First-principles data

asymmetric 45.0° tilt grain boundary about [110], (-2 2 7)/(-5 5 3) in bcc Mo; DFT (r2SCAN) (remark: not checked against measurements); GBE: 2.25 J/m²
a-Al$_{2}$O$_{3}$ slab with 7.2 surface OH per nm², reaction [C2H3O2]* + MoOF4 → F* + [C2H3O2]MoOF3* at a full inhibitor layer of acetic acid (bound by AcOH + OH* → C2H3O2* + H2O; 5.4 per nm²), less one molecule per cell,, 1.11 nm² supercell, gas pressure 10 Pa; transition-state theory on optB88-vdW//r2SCAN+rVV10 (remark: not checked against measurements; an unconfirmed saddle; in the adsorbed product the ligand only bridges to the surface; one patch of a glass that a learned potential made; the product can fall back, so it assumes a further step that takes 1 s; the reference layer relaxed to a lower form; the slab has a lower form; with estimated vibrations); log10 of the net rate per site in s⁻¹ at 250 °C, for this reaction in the absence of competing ones: -6.7; log10 of the net rate per site in s⁻¹ at 400 °C, for this reaction in the absence of competing ones: -8.3; log10 of the net rate per site in s⁻¹ at 550 °C, for this reaction in the absence of competing ones: -9.4